Simulation summary

## Fe6GaAs (space group P-6m2, #187)
r2SCAN meta-GGA results
total magnetic moment per atom: 1.95 Bohr magnetons per atom

## Cu2HgSiS4 (space group Pmn2_1, #31)
a calculation of effective masses (r2SCAN on HSE06's structure, without spin-orbit coupling) results
mean hole effective mass mh*: 1.19 mₑ
electron density-of-states effective mass: 0.22 mₑ
electron effective mass in the lightest direction: 0.18 mₑ
electron effective mass in the heaviest direction: 0.33 mₑ
energy of the next band above the CBM at the same k-point, relative to the CBM: 0.61 eV
m*_DOS,h: 1.43 mₑ